Calculated properties

Formula  Symmetry  Case  Method  Calculated band gap [eV]  measured
wurtzite CdO  P63mc  started as Cmc21  HSE12s  1.4  CdO (Fm-3m): optical gap 2.29 eV (polycrystal, direct, Burstein-shifted, electron concentration 0.9 to 1.6e20 cm-3, photocurrent quantum yield spectra)